wurtzite AlN with Ca on 8.33% of the cation sites and Zr on 8.33% of the cation sites, (0001) film at +1% biaxial strain, one quasi-random Al40Ca4Zr4N48 cell, single domain / GGA-PBEsol (remark: not checked against measurements) / elastic stiffness constant C11 296 GPa / elastic stiffness constant C12 126 GPa / elastic stiffness constant C13 113 GPa / elastic stiffness constant C33 240 GPa / elastic stiffness constant C44 96 GPa
HfO2, polar orthorhombic Pca21 structure, O sublattice 1.56% vacant with no charge compensation, (111) film, biaxial misfit strain -2%, Hf32O63 computational cell, one domain, axis 1 longest, P defined relative to fluorite and pointing along axis 3 / DFT-LDA (remark: not checked against measurements) / elastic stiffness constant C11 468 GPa / elastic stiffness constant C22 425 GPa / elastic stiffness constant C33 382 GPa / elastic stiffness constant C23 147 GPa / elastic stiffness constant C13 156 GPa / elastic stiffness constant C12 204 GPa
wz-AlN with a cation-site Sc concentration of 37.5%, zero stress, single Al30Sc18N48 SQS, monodomain state / r2SCAN meta-GGA / elastic stiffness constant C11 304 GPa / elastic stiffness constant C12 146 GPa / elastic stiffness constant C13 134 GPa / elastic stiffness constant C33 197 GPa / elastic stiffness constant C44 100 GPa
Pca2_1 Hf0.5Zr0.5O2:(Al,Sc) with 3.12% Al and 3.12% Sc on the cation sublattice and 1.56% charge-compensating V_O on the O sublattice, fully relaxed, one Hf15Zr15AlScO63 special quasirandom structure (SQS), single-domain, x_1 along the long axis and x_3 along P, with P referenced to fluorite / r2SCAN meta-GGA (remark: not checked against measurements) / elastic stiffness constant C11 326 GPa / elastic stiffness constant C22 389 GPa / elastic stiffness constant C33 392 GPa / elastic stiffness constant C23 127 GPa / elastic stiffness constant C13 95 GPa / elastic stiffness constant C12 126 GPa
wurtzite AlN co-doped with Zn (8.33% of cation sites) and Ti (8.33% of cation sites), (0001) layer biaxially strained by -1%, one quasi-random Al40Zn4Ti4N48 structure, one polar domain / r2SCAN+rVV10 (remark: not checked against measurements) / elastic stiffness constant C11 389 GPa / elastic stiffness constant C12 158 GPa / elastic stiffness constant C13 119 GPa / elastic stiffness constant C33 359 GPa / elastic stiffness constant C44 105 GPa
vacancy-compensated Y-doped Pca2₁ ZrO2 (Y on 12.5% of cation sites, vacancies on 3.12% of O sites) with the dopants filling adjacent cation planes normal to b in turn, zero external stress, Zr28Y4O62 periodic cell, one domain, index 1 for the long axis and 3 for the polar axis, pointing along P relative to fluorite / HSE06 hybrid DFT (remark: not checked against measurements; the polar phase is strongly distorted) / elastic stiffness constant C11 325 GPa / elastic stiffness constant C22 397 GPa / elastic stiffness constant C33 393 GPa / elastic stiffness constant C23 129 GPa / elastic stiffness constant C13 96 GPa / elastic stiffness constant C12 116 GPa
wz-GaN with a cation-site Y concentration of 33.3%, (0001) layer biaxially strained by +1%, one quasi-random Ga32Y16N48 structure, one polar domain / GGA-PBEsol (remark: not checked against measurements) / elastic stiffness constant C11 221 GPa / elastic stiffness constant C12 118 GPa / elastic stiffness constant C13 109 GPa / elastic stiffness constant C33 193 GPa / elastic stiffness constant C44 65 GPa
wz-Al0.67Sc0.33N with a cation-site Y concentration of 4.17%, zero stress, single Al30Sc16Y2N48 SQS, monodomain state / r2SCAN+rVV10 (remark: not checked against measurements) / elastic stiffness constant C11 298 GPa / elastic stiffness constant C12 151 GPa / elastic stiffness constant C13 133 GPa / elastic stiffness constant C33 196 GPa / elastic stiffness constant C44 101 GPa
polar orthorhombic Hf0.5Zr0.5O2 containing Ge on 3.12% of cation sites and uncompensated V_O on 1.56% of O sites, fully relaxed, one Zr16Hf15GeO63 special quasirandom structure (SQS), single-domain, x_1 along the long axis and x_3 along P, with P referenced to fluorite / GGA-PBEsol (remark: not checked against measurements) / elastic stiffness constant C11 357 GPa / elastic stiffness constant C22 360 GPa / elastic stiffness constant C33 353 GPa / elastic stiffness constant C23 117 GPa / elastic stiffness constant C13 106 GPa / elastic stiffness constant C12 136 GPa
polar orthorhombic (Pca21) Hf0.5Zr0.5O2 with Sc on 6.25% of the cation sites and compensating vacancies on 1.56% of the O sites, (001) film at +2% biaxial strain, one quasi-random Hf15Zr15Sc2O63 cell, single domain, axis 1 the long one and 3 along the polarization as counted from fluorite / r2SCAN meta-GGA (remark: not checked against measurements) / elastic stiffness constant C11 225 GPa / elastic stiffness constant C22 358 GPa / elastic stiffness constant C33 356 GPa / elastic stiffness constant C23 107 GPa / elastic stiffness constant C13 63 GPa / elastic stiffness constant C12 65 GPa
wurtzite GaN co-doped with Sr (8.33% of cation sites) and Ti (8.33% of cation sites), zero stress, single Ga40Sr4Ti4N48 SQS, monodomain state / r2SCAN meta-GGA (remark: not checked against measurements) / elastic stiffness constant C11 289 GPa / elastic stiffness constant C12 127 GPa / elastic stiffness constant C13 102 GPa / elastic stiffness constant C33 305 GPa / elastic stiffness constant C44 78 GPa
polar Pca2₁ phase of ZrO2 with 6.25 cat.% Ti, film orientation (001), biaxial strain +1%, alloy model: one Zr30Ti2O64 SQS, domain state: single, tensor axes: 1 = long axis, 3 = P direction from the fluorite reference / r2SCAN meta-GGA (remark: not checked against measurements) / elastic stiffness constant C11 240 GPa / elastic stiffness constant C22 361 GPa / elastic stiffness constant C33 361 GPa / elastic stiffness constant C23 113 GPa / elastic stiffness constant C13 65 GPa / elastic stiffness constant C12 77 GPa
polar orthorhombic (Pca21) ZrO2 with Lu on 3.12% of the cation sites and Nb on 3.12% of the cation sites, stress-free, one quasi-random Zr30LuNbO64 cell, single domain, axis 1 the long one and 3 along the polarization as counted from fluorite / DFT-LDA (remark: not checked against measurements) / elastic stiffness constant C11 398 GPa / elastic stiffness constant C22 390 GPa / elastic stiffness constant C33 369 GPa / elastic stiffness constant C23 132 GPa / elastic stiffness constant C13 127 GPa / elastic stiffness constant C12 164 GPa
wurtzite AlN with Mg on 8.33% of the cation sites and Zr on 8.33% of the cation sites, (0001) film at +1% biaxial strain, one quasi-random Al40Mg4Zr4N48 cell, single domain / r2SCAN meta-GGA (remark: not checked against measurements) / elastic stiffness constant C11 338 GPa / elastic stiffness constant C12 127 GPa / elastic stiffness constant C13 112 GPa / elastic stiffness constant C33 277 GPa / elastic stiffness constant C44 113 GPa
wz-GaN with a cation-site B concentration of 4.17%, (0001) layer biaxially strained by -3%, one quasi-random Ga46B2N48 structure, one polar domain / DFT-LDA (remark: not checked against measurements) / elastic stiffness constant C11 430 GPa / elastic stiffness constant C12 189 GPa / elastic stiffness constant C13 119 GPa / elastic stiffness constant C33 489 GPa / elastic stiffness constant C44 94 GPa
hexagonal wurtzite ZnO, (0001) film, -3% biaxial strain, single-domain / r2SCAN+rVV10 (remark: not checked against measurements) / elastic stiffness constant C11 215 GPa / elastic stiffness constant C12 143 GPa / elastic stiffness constant C13 134 GPa / elastic stiffness constant C33 290 GPa / elastic stiffness constant C44 29 GPa